DFT results

crystal; space group; method; result
C10H10N4OS; P-1; r2SCAN+rVV10; "effective mass mn* for electrons 12° away from [1−10] 1.2 m₀; effective mass mn* for electrons 7° away from [110] 5.2 m₀; effective electron mass at 4° to the ab-plane normal 14 m₀"
C10H22Br2N4O2; P-1; r2SCAN+rVV10; "electron mass 10° off the c-axis 3.0 m₀; mn* at 17° to the bc-plane normal 5.1 m₀; me* (⊥ ac) 49 m₀"
K2SnSeS; P21/m; r2SCAN+rVV10; "electron effective mass along b 0.21 m₀; electron mass 16° off the c-axis 0.95 m₀; mn* at 16° to the bc-plane normal 2.0 m₀"
C16H17ClN2O3; P-1; r2SCAN+rVV10; "electron mass parallel to the a-axis 1.8 m₀; me* at 2° from the (010) plane normal 8.2 m₀"